Relaxed structures from a DFT study of (1,5-cyclooctadiene)dimethylplatinum adsorbed on hydroxylated α-Al2O3(0001), with 15.3 bridging OH per nm²

They can include metastable forms and reference structures, such as a clean host or a free molecule. Learned potentials proposed many of the starting structures, and made any amorphous part.

A slab (Al49C10H39O84Pt), relaxed in r2SCAN+rVV10 with the first 35 atoms held:
183
Lattice="12.5758 0 0 -6.2879 10.891 0 0 0 28" pbc="T T F"
Al 0.001 0 5
Al 8.085 1.556 5
Al 3.594 3.112 5
Al -0.897 4.668 5
Al 7.187 6.224 5
Al 2.696 7.78 5
Al -1.796 9.335 5
O 11.002 0.59 5.137
O 1.299 1.069 5.137
O 3.871 1.453 5.137
O 6.511 2.146 5.137
O 9.383 2.625 5.137
O -0.621 3.009 5.137
O 2.019 3.702 5.137
O 4.892 4.181 5.137
O 7.464 4.565 5.137
O -2.472 5.258 5.137
O 0.401 5.737 5.137
O 2.972 6.121 5.137
O 5.612 6.814 5.137
O -4.091 7.293 5.137
O -1.519 7.677 5.137
O 1.121 8.369 5.137
O 3.994 8.848 5.137
O 6.565 9.233 5.137
O -3.37 9.925 5.137
O -0.498 10.404 5.137
O 2.074 10.789 5.137
Al 5.391 1.038 6.002
Al 0.899 2.594 6.002
Al 8.984 4.149 6.002
Al 4.492 5.705 6.002
Al 0.001 7.261 6.002
Al -4.49 8.817 6.002
Al 3.594 10.373 6.002
Al 2.696 0.519 6.281
Al 10.78 2.075 6.281
Al 6.289 3.631 6.281
Al 1.797 5.187 6.281
Al -2.695 6.743 6.281
Al 5.391 8.299 6.281
Al 0.899 9.854 6.281
O 4.277 0.067 7.28
O 6.789 0.559 7.279
O 9.597 0.933 7.28
O -0.217 1.621 7.28
O 2.298 2.115 7.279
O 5.107 2.489 7.28
O 7.868 3.177 7.282
O 10.382 3.67 7.277
O 0.615 4.045 7.279
O 3.377 4.733 7.282
O 5.89 5.226 7.278
O 8.699 5.599 7.278
O -1.114 6.289 7.28
O 1.399 6.783 7.279
O 4.208 7.157 7.279
O 6.969 7.845 7.279
O -3.092 8.338 7.277
O -0.283 8.713 7.28
O 2.478 9.4 7.282
O 4.991 9.895 7.278
O -4.775 10.268 7.277
Al -0.898 4.666 8.149
Al 8.086 1.555 8.152
Al 3.595 3.11 8.152
Al 7.187 6.223 8.15
Al 2.697 7.777 8.151
Al -1.797 9.335 8.151
Al -6.286 10.89 8.151
Al 5.388 1.038 8.613
Al 0.897 2.594 8.611
Al 8.979 4.15 8.612
Al 4.491 5.704 8.611
Al -0.004 7.263 8.611
Al -4.494 8.819 8.611
Al 3.591 10.374 8.611
O 8.361 0.12 9.466
O 11.184 0.479 9.469
O 1.11 0.965 9.465
O 3.869 1.676 9.467
O 6.695 2.033 9.472
O 9.197 2.521 9.468
O -0.622 3.234 9.463
O 2.205 3.589 9.468
O 4.706 4.076 9.47
O 7.46 4.786 9.464
O -2.289 5.143 9.466
O 0.217 5.633 9.464
O 2.973 6.344 9.464
O 5.795 6.7 9.466
O 8.295 7.185 9.459
O -1.524 7.901 9.463
O 1.305 8.255 9.472
O 3.806 8.744 9.468
O 6.56 9.456 9.458
O -3.184 9.818 9.46
O -0.683 10.3 9.469
Al 2.694 0.517 10.388
Al 10.781 2.076 10.385
Al 6.29 3.629 10.393
Al 1.8 5.185 10.381
Al -2.702 6.741 10.391
Al 5.394 8.297 10.383
Al 0.9 9.852 10.384
Al 12.552 0.021 10.723
Al 8.063 1.577 10.724
Al 3.573 3.129 10.725
Al -0.918 4.691 10.717
Al 7.166 6.239 10.72
Al 2.677 7.8 10.724
Al -1.822 9.352 10.722
O -4.767 10.439 11.549
O 6.941 0.438 11.617
O 9.605 1.103 11.572
O -0.423 1.545 11.627
O 2.443 2.001 11.607
H 0.34 2.148 11.644
O 5.113 2.653 11.572
O 7.662 3.096 11.632
O -2.033 3.559 11.623
O 0.624 4.215 11.564
O 3.173 4.653 11.631
O 6.041 5.112 11.615
H 3.931 5.262 11.649
O 8.707 5.769 11.569
O -1.319 6.221 11.604
O 1.563 6.664 11.622
H -0.594 6.868 11.593
O 4.22 7.323 11.569
O 6.769 7.769 11.617
O -2.963 8.23 11.583
H 7.531 8.375 11.611
O -0.277 8.87 11.563
O 2.272 9.318 11.636
O 5.143 9.777 11.612
O -2.218 10.872 11.637
H 4.821 0.599 11.655
H 8.409 3.718 11.66
H 3.026 9.932 11.656
H 7.355 0.15 12.434
H 2.814 1.705 12.442
H -1.6 3.243 12.42
H 6.436 4.845 12.449
H 1.998 6.348 12.418
H 5.543 9.497 12.439
H 9.768 1.377 12.474
H 5.281 2.92 12.476
H 0.813 4.45 12.472
H 8.861 6.033 12.478
H 4.393 7.584 12.473
H -2.717 8.004 12.488
H -0.12 9.149 12.463
H -4.582 10.589 12.476
H -0.186 6.262 13.501
H -4.8 8.873 13.803
H 7.452 6.684 13.936
H 0.89 8.193 14.132
H -3.46 9.988 14.196
H -1.126 9.456 14.291
H -1.938 5.125 14.53
C -0.122 6.354 14.583
C -4.074 9.158 14.564
H 8.334 5.305 14.658
C 8.06 6.359 14.784
H 0.684 5.684 14.919
C 0.243 7.813 14.929
C -1.436 5.875 15.136
Pt -2.887 7.575 15.141
C -0.955 8.726 15.08
H -4.623 9.498 15.45
H 7.428 6.432 15.677
H 0.836 7.857 15.845
C -1.609 8.955 16.28
C -1.868 6.072 16.436
H -2.206 9.86 16.358
H -2.699 5.471 16.795
H 0.027 6.595 17.273
C -1.029 6.768 17.486
C -1.313 8.279 17.595
H -0.474 8.78 18.096
H -2.184 8.429 18.238
H -1.223 6.309 18.458

A slab (Al49C10H39O84Pt), relaxed in r2SCAN+rVV10 with the first 35 atoms held:
183
Lattice="12.5758 0 0 -6.2879 10.891 0 0 0 28" pbc="T T F"
Al 0.001 0 5
Al 8.085 1.556 5
Al 3.594 3.112 5
Al -0.897 4.668 5
Al 7.187 6.224 5
Al 2.696 7.78 5
Al -1.796 9.335 5
O 11.002 0.59 5.137
O 1.299 1.069 5.137
O 3.871 1.453 5.137
O 6.511 2.146 5.137
O 9.383 2.625 5.137
O -0.621 3.009 5.137
O 2.019 3.702 5.137
O 4.892 4.181 5.137
O 7.464 4.565 5.137
O -2.472 5.258 5.137
O 0.401 5.737 5.137
O 2.972 6.121 5.137
O 5.612 6.814 5.137
O -4.091 7.293 5.137
O -1.519 7.677 5.137
O 1.121 8.369 5.137
O 3.994 8.848 5.137
O 6.565 9.233 5.137
O -3.37 9.925 5.137
O -0.498 10.404 5.137
O 2.074 10.789 5.137
Al 5.391 1.038 6.002
Al 0.899 2.594 6.002
Al 8.984 4.149 6.002
Al 4.492 5.705 6.002
Al 0.001 7.261 6.002
Al -4.49 8.817 6.002
Al 3.594 10.373 6.002
Al 2.696 0.519 6.281
Al 10.78 2.075 6.281
Al 6.288 3.631 6.281
Al 1.797 5.187 6.281
Al -2.694 6.742 6.28
Al 5.391 8.298 6.281
Al 0.899 9.854 6.281
O 4.276 0.066 7.279
O 6.789 0.559 7.277
O 9.598 0.933 7.28
O -0.217 1.621 7.282
O 2.297 2.115 7.278
O 5.106 2.489 7.28
O 7.868 3.178 7.28
O 10.382 3.671 7.278
O 0.615 4.045 7.278
O 3.377 4.734 7.281
O 5.89 5.227 7.279
O 8.699 5.6 7.279
O -1.114 6.288 7.28
O 1.4 6.783 7.279
O 4.208 7.157 7.28
O 6.97 7.844 7.28
O -3.092 8.338 7.277
O -0.282 8.712 7.278
O 2.479 9.401 7.282
O 4.992 9.895 7.279
O -4.775 10.267 7.276
Al 8.085 1.555 8.148
Al -1.796 9.334 8.149
Al -6.285 10.889 8.149
Al 3.594 3.11 8.154
Al -0.896 4.666 8.15
Al 7.188 6.223 8.152
Al 2.697 7.778 8.152
Al 5.384 1.038 8.613
Al 0.897 2.593 8.612
Al 8.979 4.152 8.611
Al 4.489 5.705 8.613
Al -0.001 7.263 8.611
Al -4.491 8.817 8.611
Al 3.59 10.374 8.611
O 8.361 0.121 9.466
O 11.181 0.476 9.475
O 1.111 0.96 9.462
O 3.866 1.676 9.465
O 6.693 2.034 9.467
O 9.196 2.522 9.464
O -0.622 3.234 9.464
O 2.202 3.593 9.466
O 4.704 4.076 9.469
O 7.46 4.787 9.466
O -2.288 5.145 9.467
O 0.215 5.634 9.466
O 2.972 6.346 9.466
O 5.795 6.701 9.471
O 8.296 7.184 9.464
O -1.52 7.899 9.459
O 1.306 8.258 9.472
O 3.808 8.746 9.47
O 6.563 9.454 9.46
O -3.186 9.816 9.461
O -0.682 10.299 9.464
Al 2.695 0.515 10.4
Al 10.78 2.076 10.383
Al 6.285 3.629 10.39
Al 1.799 5.186 10.387
Al -2.693 6.74 10.386
Al 5.393 8.298 10.381
Al 0.897 9.852 10.39
Al 12.562 0.02 10.718
Al 8.058 1.576 10.713
Al 3.567 3.127 10.727
Al -0.919 4.692 10.721
Al 7.165 6.242 10.725
Al 2.675 7.802 10.724
Al -1.818 9.353 10.715
O 6.937 0.444 11.609
O 9.595 1.113 11.582
O -0.415 1.55 11.616
O 2.427 2.004 11.591
H 0.349 2.154 11.63
O 5.111 2.653 11.567
O 7.662 3.096 11.629
O -2.04 3.555 11.616
H 8.409 3.717 11.645
O 0.619 4.219 11.576
O 3.17 4.652 11.631
O 6.038 5.111 11.613
O 8.706 5.762 11.568
O -1.326 6.209 11.628
O 1.555 6.668 11.616
O 4.219 7.328 11.571
O 6.77 7.767 11.634
O -2.957 8.222 11.575
H 7.53 8.376 11.64
O -0.279 8.876 11.567
O 2.275 9.323 11.636
O 5.16 9.776 11.623
O -4.769 10.438 11.569
O -2.217 10.871 11.623
H 4.817 0.602 11.652
H 3.928 5.261 11.652
H -0.583 6.835 11.659
H 3.022 9.945 11.656
H 7.331 0.159 12.436
H -1.615 3.268 12.429
H 6.43 4.819 12.439
H 1.965 6.377 12.434
H 5.628 9.462 12.403
H 9.684 1.482 12.461
H 2.717 1.75 12.47
H 5.267 2.884 12.482
H 0.776 4.514 12.472
H 8.893 6.009 12.473
H 4.384 7.598 12.474
H -2.647 7.987 12.452
H -0.129 9.132 12.477
H -4.615 10.626 12.501
H 11.21 0.549 13.442
H -2.864 9.539 13.834
H 3.49 0.838 14.035
H 3.995 9.436 14.12
H -3.998 8.234 14.282
H 6.166 8.458 14.29
C 11.078 0.491 14.523
H 0.116 1.969 14.549
C -3.52 9.16 14.619
H 2.401 2.093 14.704
H 10.172 1.066 14.77
C 2.817 1.092 14.858
C 4.587 9.906 14.912
C -0.296 1.153 15.137
C 5.888 9.151 15.083
Pt -4.923 10.557 15.184
H -2.907 8.934 15.5
H 3.431 1.126 15.766
H 3.998 9.815 15.826
C 6.545 9.012 16.295
H 7.259 8.197 16.386
C 0.12 1.016 16.45
H 0.848 1.729 16.826
H 10.874 0.245 17.263
C 11.941 0.211 17.487
C 6.133 9.64 17.601
H 5.357 9.032 18.085
H 7.001 9.606 18.264
H 12.062 0.69 18.462
